{"formula": "Al", "sg": "Fm-3m", "case": "cleavage through a sheet of interstitial H in the (111) plane, 14.52 H per nm² or 1 per primitive cell of the plane, neutral cell, cut between atomic planes 2.30 Å apart, with H in the crystal before cleaving", "xc": "DFT (r2SCAN)", "remark": "the guests by themselves already part the crystal", "Bader charge on H [e]": -0.75, "closest H-Al contact [angstrom]": 1.77, "expansion perpendicular to the sheet [angstrom]": 1.45}
{"formula": "V_O filled by one H in low-density amorphous InGaZnO4 (mass density 5.24 g/cm³)", "case": "charge 0, with H bonded to Zn at 1.56 Å, Zn at 1.99 Å, and 2.50 Å from the nearest O", "xc": "DFT (r2SCAN)", "remark": "a learned potential made the glass", "Bader charge on H [e]": -0.37}
{"formula": "an O vacancy holding one H in amorphous In-Zn oxide (In:Zn = 1:2)", "case": "charge 0, with H bonded to Zn at 1.65 Å, In at 1.85 Å, and 2.57 Å from the nearest O", "xc": "DFT (r2SCAN)", "remark": "a learned potential made the glass", "Bader charge on H [e]": -0.42}
{"formula": "GaAs", "sg": "F-43m", "case": "cleavage through a sheet of interstitial H in the (110) plane, 8.8 H per nm² or 2 per primitive cell of the plane, neutral cell, cut between atomic planes 2.00 Å apart, with Ga and As outermost on both sides, with H in the crystal before cleaving", "xc": "DFT (r2SCAN)", "remark": "the guests' form in the crystal is probably only metastable", "net Bader charge of hydrogen, the lower of its 2 different values [e]": -0.07, "higher of the 2 different partial charges on hydrogen from Bader analysis [e]": -0.04, "nearest-neighbour H-H distance [angstrom]": 0.748, "expansion perpendicular to the sheet [angstrom]": 0.14}
{"formula": "carborundum", "sg": "F-43m", "case": "H interstitial at an extrinsic (111) SF, charge +1", "xc": "DFT (r2SCAN)", "QTAIM charge q(H) on the minimum-energy site in or adjoining the fault [e]": 0.09, "nearest-neighbour distance for H at its most stable site in or next to the fault [angstrom]": 1.109, "Bader charge on H in the bulk-like region far from the fault [e]": 0.05, "H nearest-neighbour distance far from the fault plane [angstrom]": 1.111}
{"formula": "niobium(III) nitride", "sg": "P-6m2", "case": "interstitial H atom, most stable site, H next to 3 Nb and 6 N", "xc": "DFT (r2SCAN)", "Bader charge on H [e]": -0.43, "H Bader volume [Å³]": 3.3}
{"formula": "an O vacancy holding one H in amorphous Ga-Zn oxide (Ga:Zn = 1:5)", "case": "charge 0, with H bonded to Zn at 1.68 Å, Zn at 1.70 Å, and 2.52 Å from the nearest O", "xc": "DFT (r2SCAN)", "remark": "a learned potential made the glass", "Bader charge on H [e]": -0.46}
{"formula": "an O vacancy holding one H in amorphous Ga2O3", "case": "charge 0, with H bonded to Ga at 1.59 Å, Ga at 2.19 Å, and 2.46 Å from the nearest O", "xc": "DFT (r2SCAN)", "remark": "a learned potential made the glass", "Bader charge on H [e]": -0.46}
{"formula": "ZrB2", "sg": "P6/mmm", "case": "H migration by the interstitial mechanism, at the highest saddle for diffusion in three dimensions, H next to 2 B", "xc": "DFT (r2SCAN)", "Bader charge on H [e]": -0.77, "H Bader volume [Å³]": 4.0}
{"formula": "vanadium(IV) carbide", "sg": "Fm-3m", "case": "H(i) diffusion, at the highest saddle for diffusion in three dimensions, H next to 2 C and 2 V", "xc": "DFT (r2SCAN)", "remark": "run without spin, though r2SCAN would give the crystal moments", "Bader charge on H [e]": 0.04, "H Bader volume [Å³]": 1.9}
{"formula": "OsAl", "sg": "Pm-3m", "case": "H migration by the interstitial mechanism, at the highest saddle for diffusion in three dimensions, H next to 3 Os and 2 Al", "xc": "DFT (r2SCAN)", "Bader charge on H [e]": -0.51, "H Bader volume [Å³]": 3.6}
{"formula": "Ti2AlN", "sg": "P63/mmc", "case": "interstitial H, most stable site without zero-point energy, H next to 1 Al and 3 Ti", "xc": "DFT (r2SCAN)", "Bader charge on H [e]": -0.95, "H Bader volume [Å³]": 6.4}